1. Sc5Zr3N8 [R-3m]: DFT-r2SCAN minimum over directions of the phonon-limited resistivity ρ at 300 K (r2SCAN, with SOC correction if any) 11.73 μΩ·cm
2. Ti2GeN [P63/mmc]: DFT-r2SCAN minimum over directions of the phonon-limited resistivity ρ at 300 K (r2SCAN, with SOC correction if any) 15.19 μΩ·cm
3. dinickel nitride [P4/mmm]: DFT-r2SCAN minimum over directions of the phonon-limited resistivity ρ at 300 K (r2SCAN, with SOC correction if any) 22.68 μΩ·cm
4. TmNi6Si4 [P-6m2]: DFT-r2SCAN minimum over directions of the phonon-limited resistivity ρ at 300 K (r2SCAN, with SOC correction if any) 17.82 μΩ·cm
5. Sc3Cu4Ge4 [Immm], spin-orbit: if heavy: DFT-r2SCAN minimum over directions of the phonon-limited resistivity ρ at 300 K (r2SCAN, with SOC correction if any) 13.91 μΩ·cm, ρ_max/ρ_min over directions (r2SCAN, SOC-corrected where applicable) 2.55, r2SCAN Ziman electron-phonon resistivity at 77 K, SOC-corrected where applicable 2.90 μΩ·cm, phonon-limited TCR at 300 K (r2SCAN, including any SOC correction) 0.367 % per K, Drude relaxation time at 300 K (r2SCAN, with any spin-orbit correction) 25.0 fs, plasma frequency (r2SCAN, with any SOC correction) 3.15 eV
6. V3PN [Cmcm]: DFT-r2SCAN minimum over directions of the phonon-limited resistivity ρ at 300 K (r2SCAN, with SOC correction if any) 52.76 μΩ·cm
7. Mo3B2 [P4/mbm]: DFT-r2SCAN minimum over directions of the phonon-limited resistivity ρ at 300 K (r2SCAN, with SOC correction if any) 19.27 μΩ·cm
8. Sc3GeS2 [Immm]: DFT-r2SCAN minimum over directions of the phonon-limited resistivity ρ at 300 K (r2SCAN, with SOC correction if any) 16.96 μΩ·cm
9. La2InSi2 [Pbam]: DFT-r2SCAN minimum over directions of the phonon-limited resistivity ρ at 300 K (r2SCAN, with SOC correction if any) 33.39 μΩ·cm
10. ZrNbTc [I4mm]: DFT-r2SCAN minimum over directions of the phonon-limited resistivity ρ at 300 K (r2SCAN, with SOC correction if any) 9.52 μΩ·cm
11. Sr4Zn3Ge [Amm2], spin-orbit: if heavy: DFT-r2SCAN minimum over directions of the phonon-limited resistivity ρ at 300 K (r2SCAN, with SOC correction if any) 36.02 μΩ·cm, ρ_max/ρ_min over directions (r2SCAN, SOC-corrected where applicable) 6.23, r2SCAN Ziman electron-phonon resistivity at 77 K, SOC-corrected where applicable 15.33 μΩ·cm, phonon-limited TCR at 300 K (r2SCAN, including any SOC correction) 0.344 % per K, Drude relaxation time at 300 K (r2SCAN, with any spin-orbit correction) 13.3 fs, plasma frequency (r2SCAN, with any SOC correction) 2.24 eV
12. LaRhGa4 [Cmcm]: DFT-r2SCAN minimum over directions of the phonon-limited resistivity ρ at 300 K (r2SCAN, with SOC correction if any) 16.80 μΩ·cm
13. Nb4AlC2 [Cmcm]: DFT-r2SCAN minimum over directions of the phonon-limited resistivity ρ at 300 K (r2SCAN, with SOC correction if any) 25.22 μΩ·cm
14. Ti6ON2 [P-31m]: DFT-r2SCAN minimum over directions of the phonon-limited resistivity ρ at 300 K (r2SCAN, with SOC correction if any) 35.51 μΩ·cm
15. zirconium monogermanide [Cmcm], spin-orbit: if heavy: DFT-r2SCAN minimum over directions of the phonon-limited resistivity ρ at 300 K (r2SCAN, with SOC correction if any) 23.00 μΩ·cm, ρ_max/ρ_min over directions (r2SCAN, SOC-corrected where applicable) 1.20, r2SCAN Ziman electron-phonon resistivity at 77 K, SOC-corrected where applicable 3.62 μΩ·cm, phonon-limited TCR at 300 K (r2SCAN, including any SOC correction) 0.368 % per K, τ_Drude(300 K) 16.7 fs, r2SCAN plasma frequency 3.36 eV
16. Sc4Se3S [Cmmm]: DFT-r2SCAN minimum over directions of the phonon-limited resistivity ρ at 300 K (r2SCAN, with SOC correction if any) 44.18 μΩ·cm
17. D019 yttrium trialuminide [P63/mmc]: DFT-r2SCAN minimum over directions of the phonon-limited resistivity ρ at 300 K (r2SCAN, with SOC correction if any) 9.22 μΩ·cm
18. GaTi3N2 [P63/mmc]: DFT-r2SCAN minimum over directions of the phonon-limited resistivity ρ at 300 K (r2SCAN, with SOC correction if any) 74.18 μΩ·cm
19. Ca2Zn7Ga [Amm2], spin-orbit: if heavy: DFT-r2SCAN minimum over directions of the phonon-limited resistivity ρ at 300 K (r2SCAN, with SOC correction if any) 20.61 μΩ·cm, ρ_max/ρ_min over directions (r2SCAN, SOC-corrected where applicable) 1.09, r2SCAN Ziman electron-phonon resistivity at 77 K, SOC-corrected where applicable 4.08 μΩ·cm, phonon-limited TCR at 300 K (r2SCAN, including any SOC correction) 0.351 % per K, Drude relaxation time at 300 K (r2SCAN, with any spin-orbit correction) 9.4 fs, plasma frequency (r2SCAN, with any SOC correction) 4.89 eV
20. Ca2Ni2Zn [Immm]: DFT-r2SCAN minimum over directions of the phonon-limited resistivity ρ at 300 K (r2SCAN, with SOC correction if any) 12.39 μΩ·cm
21. Ti3GeO [Cmcm]: DFT-r2SCAN minimum over directions of the phonon-limited resistivity ρ at 300 K (r2SCAN, with SOC correction if any) 37.15 μΩ·cm
22. Mo5As4 [I4/m]: DFT-r2SCAN minimum over directions of the phonon-limited resistivity ρ at 300 K (r2SCAN, with SOC correction if any) 24.40 μΩ·cm
23. MnP-type MoAs [Pnma]: DFT-r2SCAN minimum over directions of the phonon-limited resistivity ρ at 300 K (r2SCAN, with SOC correction if any) 46.22 μΩ·cm
24. Tc2Al [I4/mmm]: DFT-r2SCAN minimum over directions of the phonon-limited resistivity ρ at 300 K (r2SCAN, with SOC correction if any) 12.27 μΩ·cm